Calculations on Pb4SeBr6 in Imm2 with r2SCAN+rVV10 yield a mean energy of the filled bromine 4p states measured from the valence band edge of -2.21 eV.